ThSb2 (P4/nmm) | r2SCAN | bulk modulus 77 GPa
cubic perovskite SrFeO3 (Pm-3m) | PBE | volume 11 Å³/atom
Ta4NiB4H (Immm) | r2SCAN | formation energy -0.7 eV/atom
OsC3O3I3 (P-1) | r2SCAN+D3 | density 4.46 g/cm³ | energy above competing phases 61 meV/atom
CrCaNaH6 (F-43m) | r2SCAN | density 2.13 g/cm³ | energy above competing phases -11 meV/atom | cohesive energy 2.66 eV/atom
Cs2Au2Sb (P-3m1) | HSE06 | calculated band gap 1.9 eV
Na3LiS2O8 (P-4), pair: Li Na | a learned potential | cost of the cheapest exchange of two atoms by a learned potential -0.63 eV | height of the lowest other order in a small cell by a learned potential -17 meV per atom
AlCuGeSe4 (I-4) | r2SCANh | calculated band gap 2.0 eV; vs experiment: AlCuGeSe4 (tetragonal): band gap 2.34 eV
AlMn3TlO8 (R-3m) | HSE06 | calculated least direct gap 3.02 eV
Gd2RbF7 (Fd-3m) | PBE | density 4.93 g/cm³ | energy above competing phases 35 meV/atom | cohesive energy 5.41 eV/atom
BiRbCs2F6 (P21/c) | r2SCAN | net magnetic moment 0.0 μB/atom
Gd2NaRbO4 (Cmcm) | PBE | largest atomic moment 6.77 μB | magnetisation 0.00 T | lead of parallel spins over the best other order -5.9 meV per magnetic atom